Calculated properties

When a neutral Cu interstitial in Sn5Si7 (P1) (24-atom cell, Sn-rich) is calculated with LDA (remark: doubtful: it includes the strain energy of another functional's geometry), the defect formation energy is 0.9 eV.

When a neutral oxygen vacancy (V_O) (next to 1 Hf and 2 Zr) in orthorhombic ordered Zr0.5Hf0.25Ti0.25O2 (Immm, No. 71) (36-atom supercell, referenced to the pure elements) is calculated with MACE-MPA-0 (machine-learned potential), the defect formation energy is 5.1 eV.

We ran PBE on neutral germanium on the silicon site (Ge_Si) (site 2 of 2) in monoclinic GeSi2N4 (Cc, No. 9) (28-atom supercell, referenced to the pure elements) (remark: doubtful: it includes the strain energy of another functional's geometry) and found that its defect formation energy is 2.6 eV.

We ran PBEsol on neutral interstitial hydrogen (H_i) in vacancy-ordered double perovskite cesium hexachlorostannate (36-atom supercell, referenced to the pure elements) and found that its defect formation energy is 1.0 eV.

When a neutral hafnium vacancy (V_Hf) in tetragonal Co2HfSi2 (I4/mmm, No. 139) (25-atom supercell, referenced to the pure elements) is calculated with LDA (remark: doubtful: it includes the strain energy of another functional's geometry), the defect formation energy is 4.4 eV.

We ran PBE on a neutral aluminum vacancy (V_Al) in rhombohedral ordered Al0.2Sc0.8N (R-3m, No. 166) (40-atom supercell, referenced to the pure elements) (remark: doubtful) and found that its defect formation energy is 7.7 eV.

When a neutral nitrogen vacancy (V_N) in w-boron nitride (N-rich limit, 36-atom supercell) is calculated with MACE-MPA-0 (machine-learned potential), the defect formation energy is 7.0 eV.

When a neutral Hf-on-Al antisite (site 1 of 2) in C14 HfAl2 (P63/mmc) (36-atom cell, Al-rich) is calculated with PBEsol (remark: doubtful: it includes the strain energy of another functional's geometry), the defect formation energy is 3.1 eV.

We ran revTPSS on a neutral Cd-on-Sn antisite in CdZnSnO4 (Imma) (28-atom cell, from the pure elements) (remark: doubtful: it includes the strain energy of another functional's geometry) and found that its defect formation energy is 4.6 eV.

When neutral arsenic on the molybdenum site (As_Mo) in monoclinic ordered W0.5Mo0.5P1.5As0.5 (Cm, No. 8) (36-atom supercell, referenced to the pure elements) is calculated with PET-OMat-S (machine-learned potential), the defect formation energy is 3.3 eV.

We ran PBE+D3(BJ) on a neutral germanium vacancy (V_Ge) in orthorhombic ordered Ge0.5Si0.5O2 (Cmmm, No. 65) (24-atom supercell, referenced to the pure elements) (remark: doubtful: it includes the strain energy of another functional's geometry) and found that its defect formation energy is 10.9 eV.

When a neutral Ca vacancy in CaMg2 (P63/mmc) (36-atom cell, Mg-rich) is calculated with PBEsol (remark: doubtful), the defect formation energy is 1.3 eV.

When a neutral carbon vacancy (V_C) (site 2 of 3) in tetragonal SiC7 (P-42m, No. 111) ((001) biaxial strain ε = -1%, 32-atom cell, C-rich limit) is calculated with PET-OMat-S (machine-learned potential), the defect formation energy is 3.2 eV.

We ran PET-OMat-S (machine-learned potential) on a neutral P vacancy in KNiPS4 (P42/mnm) (28-atom cell, from the pure elements) and found that its defect formation energy is 3.3 eV.

When neutral interstitial arsenic (As_i) in trigonal InGa4AlAs6 (P3m1, No. 156) (36-atom supercell, referenced to the pure elements) is calculated with PET-OMat-S (machine-learned potential), the defect formation energy is 2.4 eV.

When a neutral molybdenum vacancy (V_Mo) in a sheet of MoReS4 (36-atom supercell, referenced to the pure elements) is calculated with MACE-MPA-0 (machine-learned potential), the defect formation energy is 4.3 eV.

When a neutral indium vacancy (V_In) (next to 1 Ga and 3 Se) in trigonal ordered In0.5Ga0.5S0.75Se0.25 (P3m1, No. 156) (32-atom supercell, referenced to the pure elements) is calculated with SevenNet-0+D3(BJ) (machine-learned potential), the defect formation energy is 2.4 eV.

We ran PET-MAD-S 1.6 (machine-learned potential) on neutral antimony on the arsenic site (Sb_As) in tetragonal ordered InSb0.5As0.5 (P-4m2, No. 115) (32-atom supercell, referenced to the pure elements) and found that its defect formation energy is 0.3 eV.

We ran r²SCAN+D3(BJ) on neutral lithium on the mercury site (Li_Hg) (14-fold site) in rhombohedral Li4MgHg2Ge (R3m, No. 160) (32-atom supercell, referenced to the pure elements) and found that its defect formation energy is 0.3 eV.

We ran PBE+D3(BJ) on neutral silicon on the tin site (Si_Sn) (site 3 of 3) in orthorhombic ordered Si0.5Sn0.5 (Imm2, No. 44) (Sn-rich limit, 30-atom supercell) (remark: doubtful: it includes the strain energy of another functional's geometry) and found that its defect formation energy is -0.7 eV.

We ran RPBE on neutral silicon on the germanium site (Si_Ge) (site 2 of 9) in monoclinic ordered Ge0.9Si0.1 (Cm, No. 8) (Si-rich limit, 30-atom supercell) (remark: doubtful: it includes the strain energy of another functional's geometry) and found that its defect formation energy is 0.0 eV.

When a neutral arsenic vacancy (V_As) (site 4 of 4) in monoclinic ordered GaAs0.8Sb0.2 (Cm, No. 8) (30-atom supercell, referenced to the pure elements) is calculated with rSCAN (remark: doubtful: it includes the strain energy of another functional's geometry), the defect formation energy is 3.3 eV.

We ran PBEsol on a neutral Ga vacancy in InGa (Pm-3m) (32-atom cell, Ga-rich) (remark: doubtful) and found that its defect formation energy is -0.1 eV.

We ran r2SCAN on a neutral niobium vacancy (V_Nb) in monoclinic yttrium niobate (P2_1, No. 4) (24-atom supercell, referenced to the pure elements) and found that its defect formation energy is 15.0 eV.